Compound; Symmetry; Theory; Remark; Result; experimental value
monoclinic TlBiO2; C2/c, monoclinic; HSE06+D3; -; "calculated minimum direct energy gap 2.74 eV; density ρ 9.29 g/cm^3; energy relative to competing phases 21 meV per atom"; -
rhombohedral RbPt2Se3; R-3m, rhombohedral; HSEsol; -; average volume per atom 26.4 Å^3/atom; -
cubic Gd3PbN; Pm-3m, cubic; DFT-r2SCAN; -; bulk modulus K 86 GPa; -
cubic ScCu4In; F-43m, cubic; DFT-r2SCAN; -; bulk modulus K 128 GPa; -
RbB3O5; C2/c; r²SCAN+rVV10; -; "elastic shear modulus 54.6 GPa; E-modulus 132 GPa"; -
Al4SiC4; P63mc; DFT-r2SCAN; -; "density ρ 3.03 g/cm^3; energy relative to competing phases 51 meV per atom; cohesive energy 5.69 eV atom⁻¹"; density 3.03 g/cm³ (hexagonal)
orthorhombic TlV2O5; Pmmn, orthorhombic; DFT-HSE06; -; calculated minimum direct energy gap 1.60 eV; -
tetragonal Ba3W2Mo2O12; P-4m2, tetragonal; r²SCAN+U; -; calculated minimum direct energy gap 1.32 eV; -
hexagonal CaAs; P-62m, hexagonal; DFT-HSE06; -; calculated minimum direct energy gap 1.58 eV; -
orthorhombic Cs3CoO3(O2); Immm, orthorhombic; r²SCAN+U; -; magnetization M 0.00 μB/atom; -
monoclinic CdNpF6; P21/m, monoclinic; DFT-r2SCAN; the magnetic order is undecided; magnetization M 0.00 μB/atom; -
LiH6AsO6; P31c; r²SCAN+rVV10; -; average volume per atom 7.1 Å^3/atom; -